DFT results

Compound, Case, Theory, Remark, Transition-state energy relative to the gas-phase molecule and pristine glass [eV], Reaction barrier measured from the molecule's most stable state beside the bond [eV]
amorphous SiO2 of low density, "reaction Si-O + NH3 → Si-NH2 + H-O of one molecule with one Si-O bond, at one 1.63 Å bond picked for a low transition state and for a low product, with the attacked Si bonded to 4 O, and the leaving O to 2 Si at an angle of 160° to the bond", r2SCAN on r2SCAN+rVV10 geometries, "barely checked against measurements; the glass is a bond-switching model; probably about 0.2 eV too low, to judge by coupled cluster on molecules", 0.76, 1.41